DFT results

hydroxylated m-ZrO2(-111) at a bridging OH coverage of 4.5 nm⁻², surface Zr atom (bonded to 6 O, and to B of the adsorbate; 1.5 Å below the adsorbate-free surface's top heavy atom) beside reacted B2H6 (rearranged), at a coverage of 0.75/nm² | r2SCAN+rVV10 (remark: other products may be lower) | length of the shortest zirconium–oxygen bond: 2.04 angstrom | maximum Zr–O bond length: 2.35 angstrom | d(Zr–B_ads): 2.84 angstrom